DFT results

harmonic transition-state theory on rev-vdW-DF2 gives the H-transfer step from adsorbed C2H6 to the Mo(111) surface, C2H6* → C2H5* + H* (remark: this method missed its lab check on barriers) a base-10 logarithm of the forward reaction rate constant in s⁻¹ at 200 °C of 7.8, a base-10 logarithm of the forward reaction rate constant in s⁻¹ at 300 °C of 8.5, a base-10 logarithm of the forward reaction rate constant in s⁻¹ at 400 °C of 9.0, a log10 k_b (s⁻¹ per site, unit coverages) at 300 °C of 5.0 and a base-10 logarithm of the reactive sticking coefficient at 300 °C of -3.5.

harmonic transition-state theory on optB88-vdW//rev-vdW-DF2 gives the reaction RuCl2(CO)3* + O* → RuCl2(CO)2* + CO2* on the Ru(0001) surface (remark: the same calculation in rev-vdW-DF2 missed its lab check on barriers; the saddle is only one stage's, and another may be higher; DFT didn't follow the whole path; further bonds break past the saddle) a lg(k_f/s⁻¹) at 200 °C, site-normalised, unit coverages of -6.1, a lg(k_f/s⁻¹) at 300 °C, site-normalised, unit coverages of -2.9, a lg(k_f/s⁻¹) at 400 °C, site-normalised, unit coverages of -0.7 and a log10 k_b (s⁻¹ per site, unit coverages) at 300 °C of 5.4.

harmonic transition-state theory on optB88-vdW//rev-vdW-DF2 gives the reaction CH3OH* → CH3* + OH* on Rh(111) precovered with 6.0 Cl per nm² (1.01 nm² cell) (remark: the same calculation in rev-vdW-DF2 missed its lab check on clean surfaces' barriers) a base-10 logarithm of the forward reaction rate constant in s⁻¹ at 200 °C of -6.5, a base-10 logarithm of the forward reaction rate constant in s⁻¹ at 300 °C of -3.2, a base-10 logarithm of the forward reaction rate constant in s⁻¹ at 400 °C of -1.0, a log10 k_b (s⁻¹ per site, unit coverages) at 300 °C of -1.5 and a decadic logarithm of the reactive sticking coefficient at 300 °C in the absence of blocking by the layer of -13.0.

harmonic transition-state theory on r2SCAN+rVV10//rev-vdW-DF2 predicts that the reaction Ir(CH2CHCH2)2* + O* → Ir(CH2CHCH2)* + CH2CH(CH2)O* on Ir(211) (remark: the same calculation in rev-vdW-DF2 missed its lab check on barriers; only an estimate, as no saddle converged) has a lg(k_f/s⁻¹) at 200 °C, site-normalised, unit coverages of -16.1, a lg(k_f/s⁻¹) at 300 °C, site-normalised, unit coverages of -10.9, a lg(k_f/s⁻¹) at 400 °C, site-normalised, unit coverages of -7.2 and a log10 k_b (s⁻¹ per site, unit coverages) at 300 °C of -2.3.